Task: estimate the TM result for substitutional arsenic on the oxygen site (AsO) (2-fold site) in trigonal Ba₅Cr₅O₁₄ in P3̄m1 (substitution level 1/14) (remark: not the ground state).
Answer: M_tot per cell 10.99 μ_B and maximum local spin moment 2.703 μ_B

Task: estimate the GGA-PBEsol result for substitutional nickel on the iron site (Ni_{Fe}) in cubic TaVFe₄ in F4̄3m (substitution level 1/16) (remark: doubtful).
Answer: lattice parameter a 6.584 Å, average nearest-neighbor distance at the 6-coordinate dopant site 2.353 Å and lattice volume change on a per-atom basis 0.369 %

Task: estimate the MACE-MPA-0 (machine-learned potential) result for hexagonal TiTaAlN in P6̄m2.
Answer: B0 204 GPa

Q: What does GGA-PBEsol give for monoclinic Ir₇NiSn₄ in C2/m?
A: The electronic DOS in a window of about ±0.4 eV centered on the Fermi energy is 0.637 states/eV per atom.

Q: What does GGA-PBEsol give for the (001) surface of Mg8Ga in I4/mmm (8.8 Å film)?
A: The electron work function is 3.67 eV.

Q: What does GGA-PBEsol give for Sc substituting for Zr in Hf3ZrBi2P2 in P3m1 (1 in 4)?
A: The energy of substitution is -0.08 eV.

Task: estimate the SG4 result for neutral antisite gallium on the aluminum sublattice (GaAl) (next to 2 As and 2 P) in tetragonal GaAl₄P₂As₃ in I4̄m2 (supercell size: 50 atoms, reference: pure elements) (remark: doubtful: it includes the strain energy of another functional's geometry).
Answer: E_form 0.23 eV

Q: What does r²SCAN give for the (100) face of tetragonal IrRh₂Zn in I4̄m2 (3.8 Å thick)?
A: The electronic DOS in a window of about ±0.2 eV centered on the Fermi energy is 1.066 states/eV per atom.

Task: estimate the GGA-PBEsol result for tetragonal CsSrBi in P4/nmm.
Answer: electron band mass 0.16 m_e

Task: estimate the GGA-PBEsol result for tetragonal AgInSn₂ in P4/mmm.
Answer: E_f 0.00 eV per atom

Q: What does HSEsol give for the (010) face of orthorhombic TiVO₄ in Imm2 (5.6 Å thick)?
A: The maximum local spin moment is 0.845 μ_B.

Task: estimate the MACE-MPA-0 (machine-learned potential) result for a neutral zirconium-site vacancy (VZr) in tetragonal Zr₂AgIn in P4/mmm (supercell size: 32 atoms, reference: pure elements).
Answer: E_form 1.65 eV

Task: estimate the r2SCAN+D4 result for substitutional tellurium on the nitrogen site (TeN) in rhombohedral Al₆C₃N₂ in R3̄m (substitution level 1/8).
Answer: calculated highest occupied to lowest unoccupied eigenvalue gap 0.000 eV

Q: What does HSE give for a neutral rhodium-site vacancy (VRh) in cubic HfRh₃B in Pm3̄m (35-atom host supercell)?
A: The calculated highest occupied to lowest unoccupied eigenvalue gap is 0.000 eV.

Q: What does v2-sregTM give for D011 NiAl₃?
A: The electronic DOS in a window of about ±0.4 eV centered on the Fermi energy is 0.286 states/eV per atom.

Q: What does r²SCAN give for the (110) surface of Pb5SSe2Te2 in I4mm (8.8 Å film)?
A: The E_surf is 0.22 J m⁻².